Computed values

N in an interstitial site at the (101) twin boundary of MnP-structured NiSi, one solute per 1.01 nm² of boundary area by PBEsol (remark: not checked against measurements; the fracture surfaces are metastable) => free-surface minus interface segregation energy per solute atom (Rice-Wang, negative = embrittling), with the most stable site on either fracture surface -1.25 eV
N at the coincidence interface of Ru(0001) with Ti(0001), one solute atom per 1.01 nm², matched at 16:13 surface cells, rotated by 13.9°, Ti strained by 2.2% and 2.2% by r2SCAN (remark: this method missed its lab check; an idealized interface, with no sites tried inside the Ti; the conductor would break within itself first) => Δ(2γ_int) per solute atom in the Rice-Wang model, solute on the Ru fracture surface (negative = embrittling) 0.77 eV, work of separation with solute minus that without, per area (solute on the Ru side of the fracture) 0.12 J m-2
O at the symmetric [1-210] tilt grain boundary with (20-21) boundary plane in hcp Ru, one solute per 0.72 nm² of boundary area by r2SCAN (remark: only its sign was checked against measurements; the host has moments that may be an artifact) => change in Griffith work of interfacial separation per solute atom (Rice-Wang, negative if embrittling), solute kept at the site where cleavage finds it -2.92 eV, change in the Griffith work of interfacial separation due to the solute (solute left at the site where cleavage finds it) -0.65 J m-2
Co at the coincidence-site interface formed by Ru(0001) and low (α) quartz SiO2(0001) with O termination, 1 solute per 0.82 nm², 13:4 surface unit cell match, twist angle 13.9°, SiO2 strain -0.9% and -0.9% by r2SCAN (remark: this method missed its lab check; an idealized interface, with no sites tried inside the SiO2; the fracture surfaces are metastable; the bare oxygen-rich face may have a lower form) => Δ(2γ_int) per solute atom in the Rice-Wang model, solute on the Ru fracture surface (negative = embrittling) 0.29 eV, work of separation with solute minus that without, per area (solute on the Ru side of the fracture) 0.06 J m-2
magnesium at the coincidence interface joining Ru(0001) to β-Si3N4(0001), 1 solute per 1.58 nm², 25:3 surface unit cell match, twist angle 30°, Si3N4 strain 2.6% and 2.6% by PBEsol (remark: the same calculation in r2SCAN missed its lab check; an idealized interface, with no sites tried inside the Si3N4) => Δ(2γ_int) per solute atom in the Rice-Wang model, solute on the Ru fracture surface (negative = embrittling) 0.09 eV
N at the coincidence interface of Rh(111) with Ti(0001), one solute atom per 1.00 nm², matched at 16:13 surface cells, rotated by 13.9°, Ti strained by 1.6% and 1.6% by RPBE (remark: the same calculation in r2SCAN missed its lab check; an idealized interface, with no sites tried inside the Ti; a lower, rearranged form isn't counted; the conductor would break within itself first) => Δ(2γ_int) per solute atom in the Rice-Wang model, solute on the Ti fracture surface (negative = embrittling) -1.09 eV
Ti on Al sites at the (211) twin boundary in θ-CuAl2, one solute per 0.74 nm² of boundary area by RPBE (remark: not checked against measurements) => free-surface minus interface segregation energy per solute atom (Rice-Wang, negative = embrittling), with the most stable site on either fracture surface 0.51 eV
S substituting for Ti at the coincidence interface of C54 TiSi2(001) with Si-terminated 3C-SiC(111), one solute atom per 0.59 nm², matched at 3:7 surface cells, rotated by 10.7°, SiC strained by 1.6% and 1%, with a the shortest axis and c the longest by PBEsol (remark: the same calculation in r2SCAN missed its lab check; an idealized interface, with no sites tried inside the SiC) => solute-induced change in the work of separation per solute atom in the Rice-Wang model, solute on the TiSi2 side after fracture (negative = embrittling) -1.46 eV
manganese at the coincidence-lattice interface of rhodium (111) with the oxygen-terminated (0001) face of α-quartz SiO2, 1 solute per 0.81 nm², 13:4 surface unit cell match, twist angle 13.9°, SiO2 strain -1.5% and -1.5% by r2SCAN (remark: this method missed its lab check; an idealized interface, with no sites tried inside the SiO2; the host has moments that may be an artifact; the fracture surfaces are metastable; the bare oxygen-rich face may have a lower form) => Δ(2γ_int) per solute atom in the Rice-Wang model, solute on the Rh fracture surface (negative = embrittling) 0.20 eV, work of separation with solute minus that without, per area (solute on the Rh side of the fracture) 0.04 J m-2
interfacial O at coincident Ru(0001)/TaN(0001) (WC type, Ta-terminated), 1 solute per 1.01 nm², 16:13 surface unit cell match, twist angle 13.9°, TaN strain 2.2% and 2.2% by PBEsol (remark: the same calculation in r2SCAN missed its lab check; an idealized interface, with no sites tried inside the TaN; the conductor would break within itself first) => Δ(2γ_int) per solute atom in the Rice-Wang model, solute on the Ru fracture surface (negative = embrittling) -0.67 eV
silver at the coincidence-lattice interface of copper (111) with the oxygen-terminated (0001) face of α-quartz SiO2, 1 solute per 0.66 nm², 4:1 surface unit cell match, twist angle 0°, SiO2 strain 2.8% and 2.8% by RPBE (remark: the same calculation in r2SCAN missed its lab check; an idealized interface, with no sites tried inside the SiO2; the conductor would break within itself first; the bare oxygen-rich face may have a lower form) => Δ(2γ_int) per solute atom in the Rice-Wang model, solute on the Cu fracture surface (negative = embrittling) -0.60 eV
C at the coincidence interface of Cu(111) with N-terminated TiN(111), one solute atom per 0.66 nm², matched at 4:3 surface cells, rotated by 30°, TiN strained by -2.4% and -2.4% by RPBE (remark: the same calculation in r2SCAN missed its lab check; an idealized interface, with no sites tried inside the TiN) => solute-induced change in the work of separation per solute atom in the Rice-Wang model, solute on the TiN side after fracture (negative = embrittling) -1.44 eV
interfacial Ti in the Cu(111)/N-TaN(0001) coincidence interface (N-terminated TaN, WC structure type), 1 solute per 0.66 nm², 4:3 surface unit cell match, twist angle 30°, TaN strain -0.6% and -0.6% by RPBE (remark: the same calculation in r2SCAN missed its lab check; an idealized interface, with no sites tried inside the TaN; the two sides sheared, so it depends on the coverage; the fracture surfaces are metastable) => solute-induced change in the work of separation per solute atom in the Rice-Wang model, solute on the TaN side after fracture (negative = embrittling) -0.24 eV
W segregated to the coincidence interface between Mo(001) and TiN(001), 1 solute per 0.79 nm², 8:9 surface unit cell match, twist angle 45°, TiN strain -0.7% and -0.7% by PBEsol (remark: the same calculation in r2SCAN missed its lab check; an idealized interface, with no sites tried inside the TiN) => Δ(2γ_int) per solute atom in the Rice-Wang model, solute on the Mo fracture surface (negative = embrittling) -0.14 eV
interfacial Ti in the Mo(110)/Ta-TaN(0001) coincidence interface (Ta-terminated TaN, WC structure type), 1 solute per 1.05 nm², 15:14 surface unit cell match, twist angle 0.4°, TaN strain 1.4% and -0.7% by PBEsol (remark: the same calculation in r2SCAN missed its lab check; an idealized interface, with no sites tried inside the TaN) => Δ(2γ_int) per solute atom in the Rice-Wang model, solute on the Mo fracture surface (negative = embrittling) -0.22 eV
Th solute at the Σ7(321)[-111] STGB of fcc Ir, one solute per 0.83 nm² of boundary area by RPBE (remark: only its sign in r2SCAN was checked against measurements) => change in Griffith work of interfacial separation per solute atom (Rice-Wang, negative if embrittling), solute kept at the site where cleavage finds it -2.26 eV